Compound, Method, Remark, Result
tetragonal MnO2(101)/tetragonal SrAu2O4(110) interface, r2SCAN+rVV10 with HSE06 band edges, -, valence band offset of MnO2 with respect to SrAu2O4 -0.03 eV; conduction band offset of MnO2 with respect to SrAu2O4 -1.38 eV
hexagonal TaS2(0001)/orthorhombic ZrSi(001) stack, r2SCAN+rVV10, -, work of separation 1.66 J m-2; d_min (film–substrate) 2.36 Å; work function of TaS2 minus that of ZrSi 2.48 eV
"interface of Ga0.1875Al0.8125P with ZnSe0.1875S0.8125, strained to ZnSe0.1875S0.8125 (110)", HSE06+SOC, this method failed a lab check: barrier for electrons, conduction band offset of ZnSe0.1875S0.8125 with respect to Ga0.1875Al0.8125P 0.317 eV
cubic HfO2(111)/cubic K2O(111) interface, r2SCAN+rVV10 with HSE06 band edges, -, valence band offset of HfO2 with respect to K2O -4.33 eV; conduction band offset of HfO2 with respect to K2O -2.11 eV